the gas-phase abstraction TaH3Cp2 + F → TaH2Cp2 + HF was studied in ωB97X-D3(BJ), where its Ta-H distance (reacting bond in the first reactant) equals 1.77 Å, its Ta-H Mayer bond order (reacting bond in the first reactant) equals 0.92 and its Hirshfeld charge on the Ta in the first reactant equals 0.25 e.